Computed values

compound	method	elastic modulus under isotropic strain [GPa]	static dielectric constant ε_s	H2O binding energy (BE) [kJ/mol]
ATO-type SiO2 containing 3 bridging CF2 groups	PBE-D4	23.9	3.81	32.1